Calculated properties

| Compound | Case | Functional | Remark | Result |
|---|---|---|---|---|
| Ta(NMe2)5 adsorbed on aminated monoclinic HfO2(001), with 3.8 bridging NH2 and 3.8 bridging OH per nm² | molecularly adsorbed at 0.95 per nm² | RPBE-D3//r²SCAN+rVV10 | not checked against measurements; the surface is metastable, as it has a lower form | electronic adsorption energy ΔE_ads, exothermic negative -1.16 eV |
| Co(Me-amd)2 adsorbed on Si-terminated CoSi2(111) precovered with 5.4 CH3 per nm² | 1.49 nm² cell, Me-amd: N,N'-dimethylacetamidinate | r²SCAN+rVV10//rev-vdW-DF2 | the same calculation in rev-vdW-DF2 missed its lab check on clean surfaces; the surface itself rearranges; an adsorbed state may be short-lived; may be bound too weakly, as this method favours another spin | adsorbate binding energy (negative = attractive) -3.05 eV; change in E_ads with respect to the pristine surface (positive = less strongly bound) 1.16 eV |
| acetic acid adsorbed on α-cristobalite SiO2(101) with 4.9 Si-H per nm² | coverage 0.61 per nm², intact | r²SCAN+rVV10 | not checked against measurements; at best metastable, as a reacted form is lower in r2SCAN+rVV10 | electronic adsorption energy ΔE_ads, exothermic negative -0.41 eV |
| trimethylgallium adsorbed on an adsorbate-free Au(111) surface | molecularly adsorbed at 0.86 per nm² | rev-vdW-DF2 | the same calculation in r2SCAN+rVV10 missed its lab check; the real surface's reconstruction is left out; at best metastable, as a reacted form is lower in r2SCAN+rVV10 | electronic adsorption energy ΔE_ads, exothermic negative -0.56 eV |
| N2 on NH-precovered Rh(211) (9.4 NH/nm²) | lateral cell area: 1.07 nm² | optB88-vdW//rev-vdW-DF2 | the same calculation in rev-vdW-DF2 missed its lab check on clean surfaces | adsorbate binding energy (negative = attractive) -0.31 eV; change in E_ads with respect to the pristine surface (positive = less strongly bound) 0.50 eV |
| SiH3(NiPr2) adsorbed on bare Pd(111) | coverage 0.95 per nm², intact | rev-vdW-DF2 | the same calculation in r2SCAN+rVV10 missed its lab check; at best metastable, as a reacted form is lower in r2SCAN+rVV10 | electronic adsorption energy ΔE_ads, exothermic negative -0.85 eV |
| NO on unpassivated GaN(10-10) | molecularly adsorbed at 1.01 per nm² | RPBE-D3//r²SCAN+rVV10 | not checked against measurements | electronic adsorption energy ΔE_ads, exothermic negative -0.65 eV |
| SiH2(NEt2)2 adsorbed on bare GaAs(110) | molecularly adsorbed at 0.55 per nm² | ωB97M-V//r²SCAN+rVV10 | the same calculation in r2SCAN+rVV10 missed its lab check | electronic adsorption energy ΔE_ads, exothermic negative -1.23 eV |
| adsorbed SiHI3 on Si–Ti-terminated C54-TiSi2(131) (lattice constants ordered a < b < c) | - | RPBE//rev-vdW-DF2 | the same calculation in rev-vdW-DF2 missed its lab check; some starts fell apart, so it may be short-lived | adsorbate binding energy (negative = attractive) -1.27 eV; ΔEf (vs. HI(g), SiH4(g), H2(g)) -3.07 eV |
| HCOOH on CH2CHCHCH2-precovered Ru(0001) (2.0 CH2CHCHCH2/nm²) | lateral cell area: 1.02 nm² | optB88-vdW//rev-vdW-DF2 | the same calculation in rev-vdW-DF2 missed its lab check on clean surfaces | adsorbate binding energy (negative = attractive) -0.95 eV; change in E_ads with respect to the pristine surface (positive = less strongly bound) -0.09 eV |
| aniline adsorbed on a free monolayer of MoSe2 | molecularly adsorbed at 0.66 per nm² | ωB97M-V//r²SCAN+rVV10 | not checked against measurements | electronic adsorption energy ΔE_ads, exothermic negative -0.74 eV |
| ZrCl4 on mixed Cl/NH-terminated β-Si3N4(0001), 6.0 Cl and 6.0 NH per nm² | molecularly adsorbed at 0.67 per nm² | ωB97M-V//r²SCAN+rVV10 | not checked against measurements | electronic adsorption energy ΔE_ads, exothermic negative -0.39 eV |
| Al(CH3)3 adsorbate on the aluminum-terminated (110) face of Al3Ti already covered by 17.1 additional aluminum atoms per square nanometer | lateral cell area: 1.4 nm² | RPBE//rev-vdW-DF2 | the same calculation in rev-vdW-DF2 missed its lab check on clean surfaces | adsorbate binding energy (negative = attractive) 0.11 eV |
| SiF4 adsorbed on Si-terminated MnP-type RhSi(011) (axes b < a < c) precovered with 15.2 Si per nm² | 1.58 nm² cell | r²SCAN+rVV10//rev-vdW-DF2 | the same calculation in rev-vdW-DF2 missed its lab check on clean surfaces | adsorbate binding energy (negative = attractive) -0.29 eV; change in E_ads with respect to the pristine surface (positive = less strongly bound) 0.02 eV |
| CF4 adsorbed on Si(111), with one Cl on each top Si atom | coverage 0.87 per nm², intact | rev-vdW-DF2//r²SCAN+rVV10 | not checked against measurements | electronic adsorption energy ΔE_ads, exothermic negative -0.12 eV |
| MoCl5 on amorphous Al2O3 bearing 7.2 nm⁻² F | molecularly adsorbed at 0.90 per nm² | HSE06-D3//r²SCAN+rVV10 | not checked against measurements; one small patch, and a learned potential made the glass; the surface is metastable, as it has a lower form; at best metastable, as a reacted form is lower in r2SCAN+rVV10 | electronic adsorption energy ΔE_ads, exothermic negative -1.54 eV |
| WCl5* on Si-terminated tetragonal WSi2(112) with H* preadsorbed at 7.2 nm⁻² | lateral cell area: 1.24 nm² | optB88-vdW//rev-vdW-DF2 | the same calculation in rev-vdW-DF2 missed its lab check on clean surfaces; the layer rearranges into a higher form than its reference, and a lower one may exist | adsorbate binding energy (negative = attractive) -1.70 eV; change in E_ads with respect to the pristine surface (positive = less strongly bound) 1.18 eV |
| MoO2Cl2 on InP(100)(2×2) terminated by P dimers carrying one H per dimer | molecularly adsorbed at 0.72 per nm² | RPBE-D3//r²SCAN+rVV10 | not checked against measurements | electronic adsorption energy ΔE_ads, exothermic negative -1.08 eV |
| H2/Si-terminated NiSi2(111) with an Cl precoverage of 7.8 nm⁻² | lateral cell area: 1.15 nm² | optB88-vdW//rev-vdW-DF2 | the same calculation in rev-vdW-DF2 missed its lab check on clean surfaces | adsorbate binding energy (negative = attractive) -0.06 eV; change in E_ads with respect to the pristine surface (positive = less strongly bound) 0.00 eV |
| Mo((CH3)3CN)2(N(CH3)2)2 adsorbed on Si-terminated tetragonal MoSi2(112) precovered with 4.8 H per nm² | 1.65 nm² cell | r²SCAN+rVV10//rev-vdW-DF2 | the same calculation in rev-vdW-DF2 missed its lab check on clean surfaces | adsorbate binding energy (negative = attractive) -3.25 eV; change in E_ads with respect to the pristine surface (positive = less strongly bound) 0.21 eV |
| CH2CCH2 adsorbed on Ir(111) precovered with 6.2 CH3C per nm² | 1.61 nm² cell | RPBE//rev-vdW-DF2 | the same calculation in rev-vdW-DF2 missed its lab check on clean surfaces | adsorbate binding energy (negative = attractive) -0.17 eV |
| Al(N(CH3)2)3 adsorbed on Al-terminated RuAl(100) precovered with 5.0 Cl per nm² | 1.61 nm² cell | RPBE//rev-vdW-DF2 | the same calculation in rev-vdW-DF2 missed its lab check on clean surfaces | adsorbate binding energy (negative = attractive) -1.11 eV |
| C2H6 adsorbed on a free monolayer of WS2 | coverage 0.72 per nm², intact | ωB97M-V//r²SCAN+rVV10 | not checked against measurements | electronic adsorption energy ΔE_ads, exothermic negative -0.24 eV |
| BF3 adsorbed on fluorinated anatase TiO2(101), with 5.2 terminal F and 5.2 bridging F per nm² | coverage 0.86 per nm², intact | ωB97M-V//r²SCAN+rVV10 | not checked against measurements | electronic adsorption energy ΔE_ads, exothermic negative -0.26 eV |
| C2H4 adsorbed on hydroxylated bixbyite Y2O3(111), with 3.1 bridging OH per nm² | coverage 0.52 per nm², intact | RPBE-D3//r²SCAN+rVV10 | not checked against measurements | electronic adsorption energy ΔE_ads, exothermic negative -0.46 eV |
| Al(acetylacetonato)(CH3)2 on a (111)-oriented Pt substrate | acac: acetylacetonate | r²SCAN+rVV10//rev-vdW-DF2 | the same calculation in rev-vdW-DF2 missed its lab check; a bond is so stretched that an adsorbate may be little more than its pieces; some starts fell apart, so it may be short-lived | adsorbate binding energy (negative = attractive) -2.32 eV; formation energy referenced to solid Al and gas-phase CH4, H2O and H2 3.05 eV |
| AsH3 adsorbed on bare wurtzite ZnO(10-10) | coverage 0.75 per nm², intact | ωB97M-V//r²SCAN+rVV10 | not checked against measurements | electronic adsorption energy ΔE_ads, exothermic negative -0.84 eV |
| SiH2Cl2 adsorbed on fluorinated MgO(111), with 13.1 bridging F per nm² | coverage 1.09 per nm², intact | RPBE-D3//r²SCAN+rVV10 | not checked against measurements | electronic adsorption energy ΔE_ads, exothermic negative -0.34 eV |
| HCOOH adsorbed on Mo(110) precovered with 4.5 N(CH3)2 per nm² | 1.12 nm² cell | rev-vdW-DF2 | this method missed its lab check on clean surfaces; the layer rearranges into a higher form than its reference, and a lower one may exist | adsorbate binding energy (negative = attractive) -0.96 eV; change in E_ads with respect to the pristine surface (positive = less strongly bound) 0.73 eV |
| SiHCl3/Si-terminated Mo3Si(110) with an O precoverage of 16.3 nm⁻² | lateral cell area: 1.35 nm² | RPBE//rev-vdW-DF2 | the same calculation in rev-vdW-DF2 missed its lab check on clean surfaces; the surface itself rearranges; the layer rearranges into a lower form than its reference; the search may have missed a lower arrangement of the layer; may include a further rebuilding of the surface | adsorbate binding energy (negative = attractive) 0.21 eV |
| atomic I adsorbed on Al-terminated θ-CuAl2(001) precovered with 3.4 CH3CH(CH2)CH3 per nm² | lateral cell area: 1.46 nm² | RPBE//rev-vdW-DF2 | the same calculation in rev-vdW-DF2 missed its lab check on clean surfaces; the surface itself rearranges | adsorbate binding energy (negative = attractive) -1.95 eV; change in E_ads with respect to the pristine surface (positive = less strongly bound) 0.44 eV |
| Si2Cl6 adsorbed on fluorinated bixbyite In2O3(111), with 3.4 bridging F per nm² | coverage 0.56 per nm², intact | rev-vdW-DF2//r²SCAN+rVV10 | not checked against measurements; at best metastable, as a reacted form is lower in r2SCAN+rVV10; a bond of the surface opens | electronic adsorption energy ΔE_ads, exothermic negative -0.95 eV |